Calculated properties

| Formula | Space group | Functional | Remark | Result |
|---|---|---|---|---|
| Mg4VO5 | I4/m | Boltzmann equation in r²SCAN+U | without scattering by spins | lowest directional κL at room temperature (r2SCAN+U, phonon BTE) 33.13 W/mK; average lattice thermal conductivity at room temperature (r2SCAN+U) 33.6 W/mK |
| tetragonal CaCo2O4 | I41/a, #88 | Boltzmann equation in r²SCAN+U+rVV10 | without scattering by spins | lowest directional κL at room temperature (r2SCAN+U, phonon BTE) 5.38 W/mK; κ_lat anisotropy ratio (max/min) at room temperature from BTE calculations using r2SCAN with a Hubbard U correction 1.56; average lattice thermal conductivity at room temperature (dispersion-corrected r2SCAN+U) 6.4 W/mK |
| spinel nickel orthogermanate | - | Boltzmann equation in r²SCAN+U+rVV10 | without scattering by spins | lowest directional κL at room temperature (r2SCAN+U, phonon BTE) 39.80 W/mK; κ_lat anisotropy ratio (max/min) at room temperature from BTE calculations using r2SCAN with a Hubbard U correction 1.00; average lattice thermal conductivity at room temperature (dispersion-corrected r2SCAN+U) 39.8 W/mK |
| orthorhombic LaMoO3 | Pnma, #62 | Boltzmann equation in r²SCAN+U+rVV10 | without scattering by spins | lowest directional κL at room temperature (r2SCAN+U, phonon BTE) 5.20 W/mK; κ_lat anisotropy ratio (max/min) at room temperature from BTE calculations using r2SCAN with a Hubbard U correction 1.08; orientation-averaged phonon thermal conductivity at room temperature from r²SCAN+U Boltzmann transport calculations 5.41 W/mK; orientationally averaged lattice contribution to the thermal conductivity for a crystallite size of 20 nm at room temperature (vdW-corrected r2SCAN+U) 2.48 W/mK |